compound	case	functional	remark	stable charge across the gap of amorphous InGaZnO4 [e]
V_O–Cl complex near the a-SiO2/a-InGaZnO4 interface, model 2	in the amorphous SiO2, 5.7 Å away from interface 1	TASK	one site in one model; shallow levels aren't counted	1
near-interfacial V_O in an amorphous Al2O3/InGaZnO4 bilayer, both layers amorphous	a-Al2O3 side, 4.3 Å from interface 1, site with 4 Al nearest neighbors	TASK	one site in one model; shallow levels aren't counted; includes a wider rearrangement of the stack; a lower structure may be missing	2
H_i point defect near the interface of a-HfO2 on a-InGaZnO4	5.8 Å into the amorphous InGaZnO4 from interface 1, bonded to 1 O at charge +1, bonded to 1 Ga + 1 In + 1 Zn at charge -1	TASK	one site in one model; shallow levels aren't counted	1